Compound & Case & Functional & Remark & Result \\
\hline
amorphous indium gallium zinc oxide with an atomic ratio of In:Ga:Zn = 3:2:1 & In atom (bonded to 5 O; 3.79 Å from the defect) at an O vacancy (charge 0; the missing O was bonded to 2 In and 1 Ga; nearest metals In at 1.8 Å, In at 2.3 Å, Ga at 2.6 Å, Ga at 3.0 Å and Ga at 3.3 Å) & HSE06 on r²SCAN geometries & such values missed their lab check, which had only other elements; a learned potential made the glass; it may ionize in a larger cell & C_Q(¹¹⁵In) -168 MHz \\
amorphous indium gallium zinc oxide with an atomic ratio of In:Ga:Zn = 2:1:1 & In atom (bonded to 4 O at 1.99 to 2.17 Å), defect-free, quenched sample 5 & HSE06 on r²SCAN geometries & such values missed their lab check, which had only other elements; a learned potential made the glass & C_Q(¹¹⁵In) -299 MHz \\
amorphous indium gallium zinc oxide with an atomic ratio of In:Ga:Zn = 5:1:6 & In atom (bonded to 5 O; 3.55 Å from the defect) at an O vacancy holding two H (charge 0; as two H on metals; the missing O was bonded to 1 In, 1 Ga and 1 Zn; nearest metals Zn at 1.9 Å, Ga at 1.9 Å, In at 2.3 Å, Zn at 3.4 Å and Zn at 3.5 Å) & LAK on r²SCAN geometries & such values missed their lab check, which had only other elements; a learned potential made the glass & C_Q(¹¹⁵In) 129 MHz \\
low-density amorphous InGaZnO$_4$ (5.24 g/cm³) & In atom (bonded to 6 O; 3.39 Å from the defect) at interstitial H (charge +1; as a hydroxyl; nearest metals Ga at 2.4 Å, Zn at 2.4 Å, In at 3.1 Å, Ga at 3.3 Å and Ga at 3.3 Å) & r²SCAN & such values missed their lab check, which had only other elements; a learned potential made the glass & C_Q(¹¹⁵In) 185 MHz; quadrupole asymmetry parameter η 0.50 \\
amorphous In-Ga-Zn oxide (In:Ga:Zn = 5:1:3) & In atom (bonded to 6 O; 3.51 Å from the defect) at interstitial H (charge -1; as H on metal; nearest metals Zn at 1.7 Å, In at 1.7 Å, Zn at 2.5 Å, In at 3.1 Å and In at 3.3 Å) & HSE06 on r²SCAN geometries & such values missed their lab check, which had only other elements; a learned potential made the glass; usually not the lowest form at this charge & C_Q(¹¹⁵In) 194 MHz \\
amorphous In-Ga-Zn oxide (In:Ga:Zn = 1:1:4) & In atom (bonded to 5 O; to 6 O without the defect; 2.55 Å from the defect) at an O vacancy (charge +2; the missing O was bonded to 1 In and 3 Zn; nearest metals Zn at 2.4 Å, Zn at 2.4 Å, Zn at 2.4 Å, In at 2.6 Å and Zn at 3.1 Å) & HSE06 on r²SCAN geometries & such values missed their lab check, which had only other elements; a learned potential made the glass; includes a lasting rearrangement of the glass; the sign means little, as η is near 1 & C_Q(¹¹⁵In) 158 MHz \\
amorphous indium gallium zinc oxide with an atomic ratio of In:Ga:Zn = 2:3:1 & In atom (with a share of the trapped electrons; neighbours O at 2.32, 2.38 and 2.38 Å; nearest metal In at 3.21 Å; 2.25 Å from the defect) at an O vacancy holding one H (charge -1; as H on metal; the missing O was bonded to 2 In and 1 Ga; nearest metals Ga at 1.8 Å, In at 2.2 Å, In at 2.2 Å, Ga at 3.4 Å and In at 3.5 Å) & HSE06 on r²SCAN geometries & such values missed their lab check, which had only other elements; a learned potential made the glass; it may ionize in a larger cell; metals trap two of the electrons, and in HSE06 such forms are almost never as stable as charge +1; includes a lasting rearrangement of the glass & C_Q(¹¹⁵In) -226 MHz; quadrupole asymmetry parameter η 0.29 \\
amorphous In-Ga-Zn oxide (In:Ga:Zn = 2:1:2) & In atom (bonded to 5 O and 1 H; to 5 O without the defect; 1.96 Å from the defect) at interstitial H (charge -1; as H on metal; nearest metals In at 1.9 Å, In at 2.0 Å, Zn at 3.1 Å, Zn at 3.3 Å and Zn at 3.5 Å) & r²SCAN & such values missed their lab check, which had only other elements; a learned potential made the glass; usually not the lowest form at this charge; includes a lasting rearrangement of the glass & C_Q(¹¹⁵In) 187 MHz; quadrupole asymmetry parameter η 0.64 \\
a-In-Ga-O (cation ratio In:Ga = 1:1) & In atom (bonded to 5 O; to 6 O without the defect; 2.72 Å from the defect) at interstitial H (charge +1; as a hydroxyl; nearest metals In at 2.7 Å, In at 2.7 Å, In at 2.7 Å, Ga at 3.0 Å and In at 3.3 Å) & HSE06 on r²SCAN geometries & such values missed their lab check, which had only other elements; a learned potential made the glass & C_Q(¹¹⁵In) 330 MHz \\
amorphous In-Ga-Zn oxide (In:Ga:Zn = 10:1:1) & In atom (bonded to 6 O; 2.82 Å from the defect) at interstitial H (charge -1; as a hydroxyl; nearest metals In at 2.6 Å, Ga at 2.6 Å, Ga at 2.8 Å, In at 2.8 Å and In at 3.1 Å) & LAK on r²SCAN geometries & such values missed their lab check, which had only other elements; a learned potential made the glass; it may ionize in a larger cell; metals trap two of the electrons, and in HSE06 such forms are almost never as stable as charge +1; includes a lasting rearrangement of the glass & C_Q(¹¹⁵In) 186 MHz \\
amorphous indium gallium zinc oxide with an atomic ratio of In:Ga:Zn = 4:2:3 & In atom (bonded to 6 O; 3.59 Å from the defect) at interstitial H (charge -1; as H on metal; nearest metals In at 1.8 Å, In at 2.2 Å, Zn at 2.4 Å, In at 2.5 Å and In at 3.1 Å) & LAK on r²SCAN geometries & such values missed their lab check, which had only other elements; a learned potential made the glass; usually not the lowest form at this charge & C_Q(¹¹⁵In) -295 MHz \\
amorphous indium gallium zinc oxide with an atomic ratio of In:Ga:Zn = 3:1:1 & In atom (bonded to 4 O and 1 H; to 5 O without the defect; 2.04 Å from the defect) at an O vacancy holding one H (charge +1; as H on metal; the missing O was bonded to 2 In and 1 Zn; nearest metals In at 1.9 Å, In at 2.2 Å, Zn at 3.0 Å, Ga at 3.2 Å and In at 3.7 Å) & LAK on r²SCAN geometries & such values missed their lab check, which had only other elements; a learned potential made the glass; includes a lasting rearrangement of the glass & C_Q(¹¹⁵In) 224 MHz \\
a-In-Ga-O (cation ratio In:Ga = 1:5) & In atom (bonded to 6 O at 2.00 to 2.57 Å), defect-free, quenched sample 2 & LAK on r²SCAN geometries & such values missed their lab check, which had only other elements; a learned potential made the glass & C_Q(¹¹⁵In) -427 MHz \\
amorphous In-Ga-Zn oxide (In:Ga:Zn = 4:1:1) & In atom (bonded to 5 O at 2.05 to 2.30 Å), defect-free, quenched sample 4 & r²SCAN with semicore states & such values missed their lab check, which had only other elements; a learned potential made the glass; the sign means little, as η is near 1 & C_Q(¹¹⁵In) 314 MHz \\
amorphous indium gallium zinc oxide with an atomic ratio of In:Ga:Zn = 3:1:2 & In atom (bonded to 5 O; to 6 O without the defect; 2.51 Å from the defect) at an O vacancy (charge +2; the missing O was bonded to 2 In and 2 Zn; nearest metals Zn at 2.1 Å, In at 2.4 Å, In at 2.5 Å, Zn at 2.5 Å and In at 3.2 Å) & LAK on r²SCAN geometries & such values missed their lab check, which had only other elements; a learned potential made the glass; the sign means little, as η is near 1 & C_Q(¹¹⁵In) -241 MHz \\
a-In-Zn-O (cation ratio In:Zn = 1:2) & In atom (bonded to 6 O; 3.12 Å from the defect) at interstitial H (charge +1; as a hydroxyl; nearest metals Zn at 2.4 Å, Zn at 2.6 Å, Zn at 2.6 Å, Zn at 2.6 Å and Zn at 2.7 Å) & HSE06 on r²SCAN geometries & such values missed their lab check, which had only other elements; a learned potential made the glass; the structure isn't a minimum in HSE06 & C_Q(¹¹⁵In) 172 MHz \\
amorphous indium gallium zinc oxide with an atomic ratio of In:Ga:Zn = 1:3:2 & In atom (bonded to 5 O at 2.08 to 2.16 Å), defect-free, quenched sample 7 & r²SCAN with semicore states & such values missed their lab check, which had only other elements; a learned potential made the glass & C_Q(¹¹⁵In) 283 MHz \\
amorphous In-Ga-Zn oxide (In:Ga:Zn = 1:1:2) & In atom (bonded to 6 O at 2.03 to 2.44 Å), defect-free, quenched sample 5 & LAK on r²SCAN geometries & such values missed their lab check, which had only other elements; a learned potential made the glass & C_Q(¹¹⁵In) 316 MHz \\
amorphous indium gallium zinc oxide with an atomic ratio of In:Ga:Zn = 2:1:3 & In atom (bonded to 6 O at 2.11 to 2.52 Å), defect-free, quenched sample 1 & r²SCAN with semicore states & such values missed their lab check, which had only other elements; a learned potential made the glass; the sign means little, as η is near 1 & C_Q(¹¹⁵In) 197 MHz \\
In$_2$O$_3$ with an amorphous structure & In atom (bonded to 6 O; 3.90 Å from the defect) at an O vacancy holding two H (charge +2; as one H on metal and a hydroxyl; the missing O was bonded to 4 In; nearest metals In at 2.0 Å, In at 2.3 Å, In at 2.4 Å, In at 3.0 Å and In at 3.7 Å) & HSE06 on r²SCAN geometries & such values missed their lab check, which had only other elements; a learned potential made the glass & C_Q(¹¹⁵In) 175 MHz \\
a-In-Zn-O (cation ratio In:Zn = 2:1) & In atom (neighbours O at 2.01, 2.10, 2.11 and 2.15 Å; nearest metal In at 3.33 Å; 2.13 Å from the defect) at an O vacancy (charge +2; the missing O was bonded to 3 In; nearest metals In at 2.1 Å, In at 2.6 Å, In at 3.4 Å, In at 3.5 Å and In at 3.5 Å) & LAK on r²SCAN geometries & such values missed their lab check, which had only other elements; a learned potential made the glass & C_Q(¹¹⁵In) 336 MHz; quadrupole asymmetry parameter η 0.34 \\
amorphous indium gallium zinc oxide with an atomic ratio of In:Ga:Zn = 2:2:1 & In atom (with a share of the trapped electrons; neighbours O at 2.22, 2.23 and 2.26 Å; nearest metal Ga at 2.85 Å; 4.18 Å from the defect) at interstitial H (charge -1; as a hydroxyl; nearest metals Ga at 2.5 Å, In at 2.7 Å, Ga at 3.2 Å, In at 3.2 Å and Ga at 3.5 Å) & LAK on r²SCAN geometries & such values missed their lab check, which had only other elements; a learned potential made the glass; it may ionize in a larger cell; metals trap two of the electrons, and in HSE06 such forms are almost never as stable as charge +1; includes a lasting rearrangement of the glass & C_Q(¹¹⁵In) -293 MHz; quadrupole asymmetry parameter η 0.15 \\